DFT results

Within transition-state theory on optB88-vdW//r²SCAN+rVV10, the reaction F* + Hf(MeCp)2Me(OMe) → Me* + Hf(MeCp)2F(OMe) (Hf(MeCp)2Me(OMe) = methoxo(methyl)bis(methylcyclopentadienyl)hafnium) on a-HfO2 surface covered with fluorine at 6.7 atoms/nm² (at a gas pressure of 10 Pa, in a 1.19 nm² simulation cell) (remark: r2SCAN+rVV10 missed its lab check on sticking probabilities; a lower path may exist; one patch of a glass that a learned potential made; the slab has a lower form; with estimated vibrations) is found to have a log10(k/s⁻¹) from the adsorbed state at 250 °C of -1.2.
Within transition-state theory on optB88-vdW//r²SCAN+rVV10, the reaction O-H* + HfCp(NMe2)3 → O-Hf(C5H5)(NMe2)2* + HNMe2 (HfCp(NMe2)3 = (cyclopentadienyl)tris(dimethylamido)hafnium) at a full inhibitor layer of (dimethylamino)dimethyl(octyl)silane (bound by SiMe2(nOct)(NMe2) + H* → SiC10H23* + C2H7N; 2.8 per nm²) on amorphous SiO2 surface bearing 4.1 OH groups per nm² (at a gas pressure of 10 Pa, in a 1.45 nm² simulation cell) (remark: not checked against measurements; from a constrained structure, not a true saddle; one patch of a glass that a learned potential made; the slab has a lower form; with estimated vibrations) is found to have a log10(k/s⁻¹) from the adsorbed state at 250 °C of -38.5.